Simulation summary

GGA-PBEsol predicts that ZrNiO₃ (R-3, rhombohedral) (under biaxial strain of +0.5% in the (10-10) plane) (remark: without LO-TO splitting) has an ω_max(Γ) of 636 cm-1.
optB88-vdW gives Ga₂AlPd₂Y (P-3m1, trigonal) a density of electronic states g(E) within roughly 0.2 eV on either side of the Fermi level of 0.485 states/eV per atom.
HSE06+D3(BJ) gives P₂S (C2/m, monoclinic) a calculated Eg of 0.82 eV.
DD-r2SCANH gives Zn₄Hg₂S₃Se₃ (P3m1, trigonal) (-2% uniaxial strain parallel to [0001]) a calculated Eg of 1.81 eV.